At the DFT (PBEsol) level, cubic Pu4SeS3 (Pm-3m) (+0.8% biaxial strain in the (001) plane) shows a crystallographic density Dx of 10.84 g cm⁻³, a mean nearest-neighbor separation of 2.788 Å, a minimum distance from Pu to its nearest neighbors of 2.788 Å, a longest Pu bond length in the first coordination shell of 2.812 Å and a perpendicular strain ε⊥ along the (001) normal of -0.037 %.
According to r2SCAN meta-GGA, orthorhombic MgCoCuZn (Pmmm) (remark: doubtful: a missing or small moment may come from starting with too little spin, or none) has a crystallographic density Dx of 6.895 g cm⁻³, a mean nearest-neighbor separation of 2.566 Å, a lattice parameter a of 3.390 Å, a b of 3.854 Å, a lattice parameter c of 3.911 Å and a mean Co-site bond distance (CN = 12) of 2.633 Å.
According to DFT (PBEsol), orthorhombic Co2Ag2Sn3 (Amm2) has a crystallographic density Dx of 8.885 g cm⁻³, a mean nearest-neighbor separation of 2.676 Å, a lattice parameter a of 3.921 Å, a b of 3.929 Å, a lattice parameter c of 16.73 Å and a mean Co-site bond distance (CN = 10) of 2.689 Å.
According to r2SCAN meta-GGA, orthorhombic NbNiSi3 (Cmmm) has a crystallographic density Dx of 5.503 g cm⁻³, a mean nearest-neighbor separation of 2.276 Å, a lattice parameter a of 3.826 Å, a b of 20.21 Å, a lattice parameter c of 3.683 Å and a mean Nb-site bond distance (CN = 14) of 2.926 Å.
At the r2SCAN meta-GGA level, Hf4Pd5In (P4/mmm) shows a crystallographic density Dx of 12.47 g cm⁻³, a mean nearest-neighbor separation of 2.833 Å, a lattice parameter a of 3.325 Å, a lattice parameter c of 16.39 Å and a mean Hf-site bond distance (CN = 8) of 2.848 Å.
According to r2SCAN meta-GGA, monoclinic In2SnGeSe4 (P2/m) has a crystallographic density Dx of 6.127 g cm⁻³, a mean nearest-neighbor separation of 2.884 Å, a lattice parameter a of 7.152 Å, a b of 4.132 Å, a lattice parameter c of 7.154 Å and a lattice parameter β (conventional cell) of 109.2 deg.
At the DFT (PBEsol) level, monoclinic Co4Ni3Cu (P2/m) shows a crystallographic density Dx of 9.411 g cm⁻³, a mean nearest-neighbor separation of 2.431 Å, a lattice parameter a of 4.290 Å, a b of 2.439 Å, a lattice parameter c of 8.137 Å and a lattice parameter β (conventional cell) of 99.87 deg.
According to HSE06 hybrid DFT, monoclinic NaFeCr2O8 (C2/m) has a crystallographic density Dx of 3.118 g cm⁻³, a mean nearest-neighbor separation of 1.722 Å, a lattice parameter a of 8.659 Å, a b of 5.489 Å, a lattice parameter c of 6.965 Å and a lattice parameter β (conventional cell) of 89.63 deg.
According to r2SCAN meta-GGA, tetragonal Li8Sn (I4/mmm) has a crystallographic density Dx of 1.652 g cm⁻³, a mean nearest-neighbor separation of 2.765 Å, a lattice parameter a of 8.682 Å, a lattice parameter c of 4.646 Å and a mean Li-site bond distance (CN = 12) of 3.042 Å.
At the r2SCAN meta-GGA level, trigonal Hg2BeSeTe2 (P3m1) shows a crystallographic density Dx of 7.029 g cm⁻³, a mean nearest-neighbor separation of 2.587 Å, a lattice parameter a of 4.328 Å, a lattice parameter c of 10.84 Å and a mean Be-site bond distance (CN = 4) of 2.520 Å.
According to r2SCAN+rVV10, monoclinic SiS3 (P21/m) (at 1.5 GPa) has a crystallographic density Dx of 2.955 g cm⁻³, a mean nearest-neighbor separation of 2.159 Å and a mean Si-site bond distance (CN = 4) of 2.348 Å.
According to r2SCAN meta-GGA, tetragonal VPd5Si (P4/mmm) has a crystallographic density Dx of 9.760 g cm⁻³, a mean nearest-neighbor separation of 2.527 Å, a lattice parameter a of 3.909 Å, a lattice parameter c of 6.804 Å and a mean V-site bond distance (CN = 12) of 2.764 Å.